Computed values

La2Pt2Hg in Immm, orthorhombic | DFT (PBEsol) | DOS within ~0.2 eV of EF: 0.580 states/eV per atom | arithmetic mean of the Voigt and Reuss shear moduli: 26.79 GPa | VRH Young's modulus: 73.56 GPa | VRH Poisson's ratio: 0.373 | longitudinal sound speed in the polycrystalline material: 3.260 km/s | polycrystalline transverse sound velocity: 1.468 km/s
Nb2CrZn in P4/mmm | r2SCAN+rVV10 | DOS within ~0.2 eV of EF: 0.436 states/eV per atom
ScZrRuFe in F-43m, cubic, -2.25% biaxial strain in the (001) plane | MN12-L | DOS within ~0.2 eV of EF: 0.408 states/eV per atom | mean Fermi speed: 6.589 10⁵ m/s
Nb2B in R3m, rhombohedral | hybrid DFT (HSE06) | DOS within ~0.2 eV of EF: 0.506 states/eV per atom
MgGa2 in Fd-3m | r2SCAN+D3(BJ) | DOS within ~0.2 eV of EF: 0.324 states/eV per atom
LaPdCuZn in R3m, rhombohedral, -3.6% biaxial strain in the (11-20) plane, other dimensions held | optB88-vdW | DOS within ~0.2 eV of EF: 0.535 states/eV per atom | mean Fermi speed: 5.251 10⁵ m/s | E_strained − E_unstrained: 30.48 meV atom⁻¹ | mean in-plane stress σ∥ (positive = tensile): -7.297 GPa
B19 CdAu | r2SCAN+SOC | DOS within ~0.2 eV of EF: 0.292 states/eV per atom | mean Fermi speed: 12.11 10⁵ m/s
InGeSbTe3 in P3m1, trigonal, on the lattice of InGeGaTe3 | WC | DOS within ~0.2 eV of EF: 0.151 states/eV per atom